First-principles data

1. Mg2Ge (magnesium germanide) (space group P-62m), (10-10) facet, film thickness 18.5 Å: rVV10 (remark: doubtful: it includes the strain energy of another functional's geometry) surface energy per unit area 0.85 J m⁻²
2. hcp tin(11-20) slab, film thickness 10.1 Å: HSE (remark: doubtful: it includes the strain energy of another functional's geometry) surface energy per unit area 0.41 J m⁻²; vs experimental value: Sn (I41/amd): mean surface energy = 0.685 J/m² (solid-vapour, at the melting point)
3. Nb7Ta(100) slab (space group I4/mmm), film thickness 11.6 Å: BEEF-vdW (remark: doubtful: it includes the strain energy of another functional's geometry) surface energy per unit area 2.26 J m⁻²
4. InZn2Ba4(10-11) slab (space group R-3m), film thickness 4.9 Å: GGA-PBEsol surface energy per unit area 0.43 J m⁻²
5. SnPd6La2(10-11) slab (space group P-3m1), film thickness 11.6 Å: HSE (remark: doubtful: it includes the strain energy of another functional's geometry) surface energy per unit area 1.09 J m⁻²
6. Zn3AuNi(010) slab (space group P21/m), film thickness 3.7 Å: PET-OMat-S (machine-learned potential) surface energy per unit area 0.98 J m⁻²
7. TaZn8 (space group I4/mmm), (110) surface, 11.6 Å film: HISS (remark: doubtful: it includes the strain energy of another functional's geometry) surface energy per unit area 0.94 J m⁻²
8. Cu2IrMg4(0001) slab (space group R-3m), film thickness 14.1 Å: r²SCAN surface energy per unit area 0.91 J m⁻²
9. Ga2IrSc(110) slab (space group Cmcm), film thickness 3.8 Å: GGA-PBEsol surface energy per unit area 1.72 J m⁻²
10. Ga2AuMgBa(100) slab (space group Imm2), film thickness 8.9 Å: HISS+SOC (remark: doubtful: it includes the strain energy of another functional's geometry) surface energy per unit area 0.88 J m⁻²
11. PbO2 (space group I4/m), (100) surface, 11.2 Å film: GGA-PBEsol surface energy per unit area 0.55 J m⁻²
12. Al2In3AsSb4(100) slab (space group C2), film thickness 19.8 Å: mBEEF (remark: doubtful: it includes the strain energy of another functional's geometry) surface energy per unit area 0.72 J m⁻²
13. UBN(100) slab (space group Cmcm), film thickness 3.5 Å: PBEsol+SOC (remark: doubtful: it includes the strain energy of another functional's geometry) surface energy per unit area 2.72 J m⁻²
14. Sn2MgAs2(11-20) slab (space group R-3m), film thickness 6.1 Å: GGA-PBEsol surface energy per unit area 0.63 J m⁻²
15. Ca4Mg (space group P-421c), (001) surface, 7.7 Å film: HISS (remark: doubtful: it includes the strain energy of another functional's geometry) surface energy per unit area 0.57 J m⁻²
16. Sc4RhPt2Zn (space group R-3m), (10-10) surface, 5.3 Å film: HSE (remark: doubtful: it includes the strain energy of another functional's geometry) surface energy per unit area 1.53 J m⁻²
17. Ag2SiAs2 (space group I-42d), (110) surface, 14.4 Å film: GGA-PBEsol surface energy per unit area 0.46 J m⁻²
18. La2AgCu (space group Pmn21), (010) surface, 22.4 Å film: PET-MAD-S 1.6 (machine-learned potential) surface energy per unit area 0.96 J m⁻²
19. Nb2C (space group P-3m1), (10-10) surface, 5.4 Å film: r²SCAN (remark: doubtful: it includes the strain energy of another functional's geometry) surface energy per unit area 3.21 J m⁻²
20. Sn3Ru2Ti3(10-10) slab (space group P-62m), film thickness 6.3 Å: TM (remark: doubtful: it includes the strain energy of another functional's geometry) surface energy per unit area 2.21 J m⁻²
21. MgY3Ir2RhZn2 (space group Amm2), (010) surface, 6.2 Å film: r²SCAN surface energy per unit area 1.57 J m⁻²
22. InZnScMg(110) slab (space group F-43m), film thickness 12.0 Å: PET-OMat-S (machine-learned potential) surface energy per unit area 0.71 J m⁻²
23. Sn5GeSe6(010) slab (space group C2/m), film thickness 6.2 Å: HSE (remark: doubtful: it includes the strain energy of another functional's geometry) surface energy per unit area 0.46 J m⁻²
24. GaPd7As2(100) slab (space group I4/mmm), film thickness 7.9 Å: r²SCAN surface energy per unit area 1.08 J m⁻²
25. V2GaC (space group P63/mmc), (11-20) surface, 4.4 Å film: PET-OMat-S (machine-learned potential) surface energy per unit area 2.51 J m⁻²
26. Mn3Rh (space group Pm-3m), (111) surface, 4.1 Å film: GGA-PBEsol surface energy per unit area 2.56 J m⁻²
27. Zn6Ag5Au(010) slab (space group Cmmm), film thickness 19.7 Å: r2SCAN+D3(BJ) (remark: doubtful: it includes the strain energy of another functional's geometry) surface energy per unit area 1.36 J m⁻²
28. IrRuO4(110) slab (space group I41md), film thickness 11.2 Å: GGA-PBEsol surface energy per unit area 2.03 J m⁻²
29. HfScP2(110) slab (space group I41/amd), film thickness 5.5 Å: HSE (remark: doubtful: it includes the strain energy of another functional's geometry) surface energy per unit area 1.78 J m⁻²
30. AuIrTi(100) slab (space group C2/m), film thickness 4.4 Å: GAM (remark: doubtful: it includes the strain energy of another functional's geometry) surface energy per unit area 1.58 J m⁻²
31. ScAg3Zn2 (space group P63/mmc), (10-10) surface, 11.6 Å film: GGA-PBEsol surface energy per unit area 1.31 J m⁻²
32. AgScBaS2Se(110) slab (space group Cmcm), film thickness 7.7 Å: MS-B86bl (remark: doubtful: it includes the strain energy of another functional's geometry) surface energy per unit area 0.33 J m⁻²